Calculations on the band of the bend of SiH bonded to four Si (2 modes per cell) at the reacting site after the step BH3(g) → BH2* + H* (at an adatom and the nearest rest atom (bare Si and bare Si)) on clean Si(111)-2×2 with adatoms (lateral cell size 1.5 nm²) with r2SCAN+rVV10 (remark: the product may have lower forms) yield a minimum harmonic wavenumber among the band's modes of 570 cm-1 and a position of the band's highest-lying mode in the harmonic approximation of 576 cm-1.